DFT results

* substitutional defect F_Te in an unsupported 2H-MoTe₂ sheet one monolayer thick: hybrid DFT (HSE06) most stable charge state for E_F at midgap 0.00 e, most positive thermodynamically stable charge 1 e, minimum stable defect charge q_min -1 e
* uncovered Ru(0001) compared with a SiOCH surrogate, methylated amorphous SiO₂ carrying 2.8 Si-bound CH₃ and 1.4 OH per nm², initial uptake of bis(ethylcyclopentadienyl)ruthenium after the inhibitor benzaldehyde (100 Pa; a layer with a one-molecule gap in each cell wherever it stays), precursor gas at 10 Pa: transition-state theory on optB88-vdW//r2SCAN+rVV10 (no better than guessing on published processes) (remark: r2SCAN+rVV10 missed its lab check on sticking probabilities; first steps on ideal surfaces, not a film's selectivity; one patch of a glass that a learned potential made; the slab may have a lower form; this approach missed its lab check on selectivity; uptake on Ru(0001) may be too high; uptake on SiOCH is rough) decadic logarithm of the uptake rate ratio r(Ru(0001))/r(SiOCH) at 250 °C 14.6, decadic logarithm of the uptake rate ratio r(Ru(0001))/r(SiOCH) at 350 °C 11.7
* amorphous oxide with a metal composition of In:Ga:Zn = 2:3:1, O atom (bonded to 1 Ga and 3 Zn; 3.26 Å from the defect) at an O vacancy (charge +2; the missing O was bonded to 1 In, 2 Ga and 1 Zn; nearest metals Ga at 1.9 Å, Ga at 2.2 Å, Zn at 2.3 Å, In at 2.7 Å and Ga at 3.0 Å): DFT (r2SCAN) (remark: not checked against measurements; a learned potential made the glass; without the cell's charged background, about 0.2 eV higher per unit of positive charge; with the core hole its sign may differ) initial-state O 1s core-level binding energy shift relative to the O average in the defect-free film 0.60 eV, O 1s BE shift (initial state only, same atom, defective minus pristine) -0.02 eV
* gas-phase protolysis Pt(MeCp)(CH3)3 + N2H4 → Pt(NH2NH)(MeCp)(CH3)2 + CH4: ωB97M-V//ωB97X-D3(BJ) Eckart tunnelling correction κ for the highest-energy TS at 100 °C 9.4, Eckart tunnelling correction κ for the highest-energy TS at 200 °C 3.2, Eckart tunnelling correction κ for the highest-energy TS at 300 °C 2.1, Eckart tunnelling correction κ for the highest-energy TS at 400 °C 1.7
* the Al vacancy on Al-terminated Cmmm Al2Ti(001), ideal cut, lowest-energy termination, with the a axis shorter than b: DFT (r2SCAN) (remark: not checked against measurements; uses lower magnetic states in which it wasn't relaxed; this ideal face wouldn't be stable in equilibrium) Vineyard pre-exponential factor of the jump rate across [100] 67 THz, magnitude of the imaginary mode frequency at the saddle point for the hop across [100] 3.8 THz
* surface dissociation step AlClF₂* + * → AlF₂* + Cl* on Al/Ir-terminated IrAl(110): rev-vdW-DF2 (remark: this method puts whole depositions too far uphill) reaction energy with each species adsorbed separately 0.07 eV
* bare RuAl(110), surface Ru atom (bonded to 6 Al and 4 Ru, and to Cl and Al of the adsorbate; 0.1 Å above the adsorbate-free surface's top heavy atom; one of 2 alike) beside intact adsorbed AlMeCl2, coverage 1.00 per nm²: r2SCAN+rVV10 (remark: at best metastable, as a reacted form is lower) smallest bonded Ru–Al distance 2.56 Å, d_max(Ru–Al) 2.67 Å, d_min(Ru–Ru) 2.91 Å, d_max(Ru–Ru) 3.10 Å, bond length between surface Ru and adsorbate Cl 2.55 Å, bond length between surface Ru and adsorbate Al 2.68 Å
* Cu(P(CH3)3)Cp adsorbed on Al-terminated θ-CuAl2(001): detailed balance with unit sticking on rev-vdW-DF2 (remark: this method missed its lab check on binding energies) log10 of the rate constant for desorption in s⁻¹ at 200 °C -0.3, log10 of the rate constant for desorption in s⁻¹ at 300 °C 2.9, log10 of the rate constant for desorption in s⁻¹ at 400 °C 5.0
* gas-phase reaction RhCl(CO)2 + H2 → RhH(CO)2 + HCl: transition-state theory on PBE0-D3(BJ) (remark: not checked against measurements; the saddle lies below the separated products; a lower saddle may have been missed; oxidative addition wasn't searched) base-10 logarithm of the per-molecule reaction rate in s⁻¹ at 200 °C and p(co-reactant) = 100 Pa 0.0, base-10 logarithm of the per-molecule reaction rate in s⁻¹ at 300 °C and p(co-reactant) = 100 Pa 1.4, base-10 logarithm of the per-molecule reaction rate in s⁻¹ at 400 °C and p(co-reactant) = 100 Pa 2.1
* substitutional O on the S site in freestanding 1T-PtS₂ monolayer: rev-vdW-DF2 (remark: a lower bound, as the guest's own compounds aren't counted; not checked against measurements) formation energy at q = 0 under platinum-rich conditions with O₂ gas as the oxygen source -0.51 eV, formation energy at q = 0 under sulfur-rich conditions with O₂ gas as the oxygen source -0.01 eV
* [Au(NH₃)(H₂O)₃]3+ in water, singlet with a square-planar ligand arrangement: ωB97M-V/SMD//B3LYP-D4 with 12 explicit outer waters total IAO charge on the outer water molecules 0.94 e
* gas-phase reaction Al(CH2CHCH2)(CH3)2 → Al(CH3) + CH3CH2CHCH2: optB88-vdW//PBE0-D3(BJ) (remark: not checked against measurements) enthalpy of reaction at 298 K 157.1 kJ/mol
* WSi2 (I4/mmm), Ag migration by the vacancy mechanism, on W's site, paired with a vacancy of W: PBEsol on r2SCAN geometries (remark: not checked against measurements; may not be converged with the cell's size) solute–vacancy binding energy (positive = attractive) 0.38 eV
* the reaction SiH2OCH(CH3)2* → SiHOCH(CH3)2* + H* on Si-terminated C49-TiSi2(021) (axes a < c < b): optB88-vdW//rev-vdW-DF2 (remark: the same calculation in rev-vdW-DF2 missed its lab check) E_TS − E_IS, with the adsorbed reactant as initial state 0.52 eV
* gas-phase DEA pathway of LaCl₃(AsH₃) with LaCl₃⁻ as the ionic fragment and AsH₃ as the neutral fragment: CCSD(T)//ωB97X-D3(BJ) (remark: not checked against measurements) thermochemical threshold E_th(0 K) -0.94 eV
* cubic silicon (Fd3̄m, cubic), Si recoil, single 14.3 eV recoil along [0.84 -0.49 -1] in a 144-atom cell at 0 K, 4-fold Si coordination, launched 15° from the vector to a bonded neighbour, initial line of flight passing 0.6 Å from the Si atom 2.3 Å ahead: r2SCAN molecular dynamics excess potential energy over the defect-free crystal at t = 3.43 fs 1.00 eV, excess potential energy over the defect-free crystal at t = 5.83 fs 3.20 eV, excess potential energy over the defect-free crystal at t = 8.54 fs 6.49 eV, excess potential energy over the defect-free crystal at t = 12.2 fs 7.40 eV, excess potential energy over the defect-free crystal at t = 17.53 fs 4.10 eV, excess potential energy over the defect-free crystal at t = 25.08 fs 4.70 eV
* asymmetric 41.0° grain boundary (1 -11 7)/(3 -3 1) (Σ57) in fcc Ir: r2SCAN + Landauer transport (remark: this method missed its lab check) ASR (area-specific resistance) 0.628 fΩ m², mean electron reflection probability for incidence from the (1 1̄1 7) grain 56.4 %, mean electron reflection probability for incidence from the (3 3̄ 1) grain 55.4 %, Landauer conductance per unit cross-sectional area 0.8904 ×10¹⁵ S/m²
* step MoF₆* + Si* → MoF₅* + SiF* on Mo(110) with a preadsorbed Si coverage of 10.7 nm⁻², in-plane cell area 1.12 nm²: r2SCAN+rVV10//rev-vdW-DF2 (remark: the same calculation in rev-vdW-DF2 missed its lab check on clean surfaces' barriers; the surface itself rearranges; only an estimate, as no saddle converged; the clean surface's value is doubtful; further bonds break past the saddle) change in transition-state energy from the clean surface, with both energies relative to the gas 0.87 eV
* the gas-phase dissociative electron attachment e⁻ + ScHEt2 → ScEt2⁻ + H: ωB97M-V//ωB97X-D3(BJ) (remark: not checked against measurements) thermochemical threshold E_th(0 K) 2.54 eV
* 4H-silicon carbide (P6₃mc, hexagonal), defect pair of an As-on-Si substitution and a missing Si atom, 4H polytype, charge -1, spin 1, on the quasi-cubic site of Si and the quasi-cubic site of Si, about C1 symmetry, nucleus: C with 3 Si at 1.83 to 1.84 Å, with the most spin: r2SCAN on HSE06 geometries integrated spin magnetization in the atom's Voronoi volume 0.665 electrons
* hydroxylated HfO₂ (monoclinic) (1̄11), 2.3 terminal + 2.3 bridging OH/nm^2, reaction OH* + CF3COOH → O2CCF3* + H2O (surface group's replacement), A = 1.31 nm² per surface cell: rev-vdW-DF2//r2SCAN+rVV10 (remark: not checked against measurements) reaction energy from separated reactants to separated products -0.80 eV, reaction energy at the most stable site found, from separated reactants to separated products -1.08 eV, energy of reaction from isolated reactants to adsorbed products, before any product desorbs -1.88 eV, energy required to desorb the gaseous product 1.09 eV
* MgF2(110), reaction Mg* + 2 F* + PMe3(g) → Mg vacancy + MgF2(PMe3)(g) at a top Mg atom (originally bonded to 5 F), 1.58 nm² cell: rev-vdW-DF2//r2SCAN+rVV10 (remark: not checked against measurements) overall reaction energy per removed atom 4.44 eV
* α-gallium(III) nitride, Si-on-Ga substitution, charge state +1: DFT (r2SCAN) Si-N bond length (4 nearest N atoms) 1.78 Å, spring constant along the Si–N axis for each of the 4 nearest N atoms 11.2 eV/Å²
* aqueous cleavage of the In-O bond of In(OH)2(H2O)-OSn(OH)3 (a cluster model of an oxide of In, Ga, Zn or Sn, such as IGZO or ITO) by HF2⁻, 1 M etchant, 3 more waters treated explicitly, bond from the metal to the incoming group forms first: ωB97M-V/C-PCM//B3LYP-D4 (remark: this method missed its lab check; in ωB97M-V/SMD it lies below a neighboring minimum, so is no barrier from that side; includes the metal's uptake of water; the metal may hold too few waters; forms with a further bridge, which can be much lower, were left out) G(TS3, In-O breaking) − ΣG(isolated reactants) at 25 °C -102.5 kJ/mol